Simulation summary

Crystal; Space group; System; Method; Result
Sc₂BC₂; I4/mmm, tetragonal; -; rSCAN; DOS within ~0.2 eV of E_F 0.351 states/eV per atom
Li₂CuSn; F4̄3m, cubic; -; rVV10; "DOS within ~0.2 eV of E_F 0.269 states/eV per atom; average electron speed at the Fermi level 9.738 10⁵ m/s"
fluorite-type NbH₂; -; -; DFT-PBE; "DOS within ~0.2 eV of E_F 0.335 states/eV per atom; average electron speed at the Fermi level 5.381 10⁵ m/s"
Hf₂CP; P3̄m1, trigonal; -; DFT-PBE; "DOS within ~0.2 eV of E_F 0.514 states/eV per atom; average electron speed at the Fermi level 3.377 10⁵ m/s; Voigt–Reuss–Hill shear modulus 85.35 GPa; VRH Young's modulus 221.3 GPa; single-crystal elastic constant C11 328.3 GPa; single-crystal elastic constant C12 110.5 GPa"
Pt₂CuIn; P4/mmm, tetragonal; fixed Pt₂CuAl cell; optB88-vdW; "DOS within ~0.2 eV of E_F 0.194 states/eV per atom; average electron speed at the Fermi level 7.723 10⁵ m/s"
body-centered cubic V; -; 3 GPa; DFT (LDA); "DOS within ~0.2 eV of E_F 1.731 states/eV per atom; average electron speed at the Fermi level 4.127 10⁵ m/s"
ZrC; Fm-3m; on the lattice of TiC; WC; DOS within ~0.2 eV of E_F 0.124 states/eV per atom
LuPd2Sn; Fm-3m; -; LAK; "DOS within ~0.2 eV of E_F 0.427 states/eV per atom; average electron speed at the Fermi level 6.063 10⁵ m/s"